Calculated properties

We ran a learned potential, on a structure that the potential relaxed and DFT didn't on WAlBaNaO<sub>6</sub> (F-43m) and found that its volume after relaxation with a machine-learning interatomic potential instead of DFT is 11.48 A^3/atom, its E<sub>f</sub> (MLIP energy and geometry, not DFT-relaxed) is -2.808 eV/atom and its MLP-predicted formation energy with respect to competing phases for a structure relaxed by the MLP only, without DFT is 81 meV atom⁻¹.
We ran r²SCAN+rVV10 on Hf2MoO7 (P21/m) and found that its ρ is 6.11 g/cm³, its energy relative to the most stable decomposition products is 128 meV atom⁻¹ and its atomisation energy per atom is 6.96 eV/atom.
We ran DFT (r2SCAN) on MoLa<sub>3</sub>O<sub>6</sub> (P1) and found that its formation energy from the elements is -3.25 eV/atom.
We ran DFT (r2SCAN) on the (100) face of Cd<sub>2</sub>Hg (I4/mmm) and found that its work function Φ is 4.02 eV.
When the (131) surface of CaSc2O4 (Cmcm) is calculated with DFT (r2SCAN), the surface energy per unit area is 1.28 J/m2.
We ran DFT (r2SCAN) on Cr<sub>2</sub>MgC (P6<sub>3</sub>/mmc) and found that its bulk modulus B is 95 GPa.
We ran r²SCAN+U on NaMnFeO3 (P1) and found that its largest atom-resolved magnetic moment is 3.95 Bohr magnetons, its magnetisation μ<sub>0M</sub> is 0.00 T and its energy of the lowest non-ferromagnetic order relative to the ferromagnetic state is -148.9 meV per magnetic atom.
We ran DFT (r2SCAN) on SrRu2SiBi2 (P21/m) (remark: the magnetic order is undecided) and found that its largest atom-resolved magnetic moment is 0.29 Bohr magnetons, its magnetisation μ<sub>0M</sub> is 0.00 T, its modulus of the electron spin polarization P(E<sub>F</sub>) is 0.00 % and its energy of the lowest non-ferromagnetic order relative to the ferromagnetic state is -2 meV per magnetic atom.